Calculated properties

formula  case  functional  remark  initial-state contribution to the Zn 1s binding energy shift from the average over Zn atoms in the defect-free film [eV]  change in the atom's initial-state Zn 1s binding energy on introducing the defect [eV]
low-density non-crystalline InGaZnO4 (mass density 5.24 g/cm³)  Zn atom (bonded to 4 O; 2.53 Å from the defect) at interstitial H (charge +1; as a hydroxyl; nearest metals Ga at 2.4 Å, Zn at 2.5 Å, Ga at 2.7 Å, Ga at 3.4 Å and Zn at 3.5 Å)  r²SCAN  not checked against measurements; a learned potential made the glass; without the cell's charged background, about 0.2 eV higher per unit of positive charge; with the core hole its sign may differ  0.21  0.01
indium zinc oxide (amorphous, 1 In per 2 Zn)  Zn atom (bonded to 4 O; 2.34 Å from the defect) at interstitial H (charge -1; as a hydroxyl; nearest metals Zn at 2.3 Å, Zn at 2.6 Å, Zn at 2.6 Å, Zn at 2.6 Å and Zn at 2.7 Å)  r²SCAN  not checked against measurements; a learned potential made the glass; it may ionize in a larger cell; metals trap two of the electrons, and in HSE06 such forms are almost never as stable as charge +1; without the cell's charged background, about 0.2 eV higher per unit of positive charge; with the core hole its sign may differ  0.24  0.28
amorphous In-Ga-Zn oxide (In:Ga:Zn = 2:1:3)  Zn atom (bonded to 5 O; 3.11 Å from the defect) at an O vacancy (charge 0; the missing O was bonded to 1 In and 2 Zn; nearest metals In at 1.2 Å, Zn at 2.3 Å, Zn at 2.4 Å, In at 3.0 Å and Zn at 3.1 Å)  r²SCAN  not checked against measurements; a learned potential made the glass; includes a lasting rearrangement of the glass; with the core hole its sign may differ  -0.62  0.21
In-Ga-Zn oxide (amorphous, 1:1:4 metal atomic ratio)  Zn atom (bonded to 4 O; to 5 O without the defect; 1.99 Å from the defect) at an O vacancy (charge +2; the missing O was bonded to 1 In and 3 Zn; nearest metals Zn at 2.0 Å, Zn at 2.3 Å, In at 2.4 Å, Zn at 2.6 Å and Zn at 3.3 Å)  r²SCAN  not checked against measurements; a learned potential made the glass; without the cell's charged background, about 0.2 eV higher per unit of positive charge; with the core hole its sign may differ  0.79  0.79
In-Ga-Zn oxide (amorphous, 1:2:1 metal atomic ratio)  Zn atom (bonded to 4 O; 3.91 Å from the defect) at interstitial H (charge -1; as H on metal; nearest metals In at 1.8 Å, In at 2.6 Å, In at 3.2 Å, In at 3.4 Å and Ga at 3.4 Å)  r²SCAN  not checked against measurements; a learned potential made the glass; usually not the lowest form at this charge; without the cell's charged background, about 0.2 eV higher per unit of positive charge; with the core hole its sign may differ  -0.26  -0.09
amorphous In-Zn oxide (In:Zn = 1:5)  Zn atom (bonded to 5 O; 3.42 Å from the defect) at interstitial H (charge -1; as H on metal; nearest metals Zn at 1.6 Å, In at 2.1 Å, Zn at 2.6 Å, Zn at 3.2 Å and Zn at 3.2 Å)  r²SCAN  not checked against measurements; a learned potential made the glass; usually not the lowest form at this charge; without the cell's charged background, about 0.2 eV higher per unit of positive charge; with the core hole its sign may differ  0.04  -0.11
In-Ga-Zn oxide (amorphous, 2:1:1 metal atomic ratio)  Zn atom (bonded to 4 O; 3.84 Å from the defect) at an O vacancy (charge +2; the missing O was bonded to 1 In, 1 Ga and 2 Zn; nearest metals Zn at 1.9 Å, Ga at 2.0 Å, In at 2.0 Å, Zn at 2.7 Å and Zn at 3.7 Å)  r²SCAN  not checked against measurements; a learned potential made the glass; includes a lasting rearrangement of the glass; without the cell's charged background, about 0.2 eV higher per unit of positive charge; with the core hole its sign may differ  -0.08  -0.06
In-Ga-Zn oxide (amorphous, 2:1:2 metal atomic ratio)  Zn atom (bonded to 4 O; 2.68 Å from the defect) at interstitial H (charge +1; as a hydroxyl; nearest metals Ga at 2.3 Å, Ga at 2.3 Å, Zn at 2.7 Å, In at 2.8 Å and Zn at 3.0 Å)  r²SCAN  not checked against measurements; a learned potential made the glass; without the cell's charged background, about 0.2 eV higher per unit of positive charge; with the core hole its sign may differ  -0.03  -0.05
In-Ga-Zn oxide (amorphous, 1:3:6 metal atomic ratio)  Zn atom (bonded to 4 O; 3.43 Å from the defect) at an O vacancy holding two H (charge +2; as one H on metal and a hydroxyl; the missing O was bonded to 1 Ga and 3 Zn; nearest metals Ga at 1.7 Å, Zn at 2.0 Å, Zn at 2.1 Å, Zn at 2.4 Å and Ga at 3.3 Å)  r²SCAN  not checked against measurements; a learned potential made the glass; includes a lasting rearrangement of the glass; without the cell's charged background, about 0.2 eV higher per unit of positive charge; with the core hole its sign may differ  -0.14  0.41
indium zinc oxide (amorphous, 1 In per 3 Zn)  Zn atom (bonded to 4 O; 3.85 Å from the defect) at an O vacancy holding one H (charge -1; as H on metal; the missing O was bonded to 1 In and 3 Zn; nearest metals Zn at 1.9 Å, Zn at 2.0 Å, Zn at 2.1 Å, In at 2.1 Å and Zn at 3.0 Å)  r²SCAN  not checked against measurements; a learned potential made the glass; it may ionize in a larger cell; metals trap two of the electrons, and in HSE06 such forms are almost never as stable as charge +1; without the cell's charged background, about 0.2 eV higher per unit of positive charge; with the core hole its sign may differ  0.15  -0.04
In-Ga-Zn oxide (amorphous, 3:1:2 metal atomic ratio)  Zn atom (bonded to 4 O; to 5 O without the defect; 3.88 Å from the defect) at an O vacancy (charge +2; the missing O was bonded to 2 In, 1 Ga and 1 Zn; nearest metals In at 2.1 Å, In at 2.3 Å, Ga at 2.4 Å, Zn at 2.9 Å and Ga at 3.3 Å)  r²SCAN  not checked against measurements; a learned potential made the glass; includes a lasting rearrangement of the glass; without the cell's charged background, about 0.2 eV higher per unit of positive charge; with the core hole its sign may differ  -0.06  -0.18
In-Ga-Zn oxide (amorphous, 4:2:3 metal atomic ratio)  Zn atom (bonded to 5 O; 3.62 Å from the defect) at an O vacancy holding two H (charge 0; as two H on metals; the missing O was bonded to 2 In and 2 Ga; nearest metals Ga at 1.7 Å, Ga at 2.2 Å, In at 2.4 Å, In at 2.4 Å and Zn at 3.6 Å)  r²SCAN  not checked against measurements; a learned potential made the glass; with the core hole its sign may differ  -0.14  0.07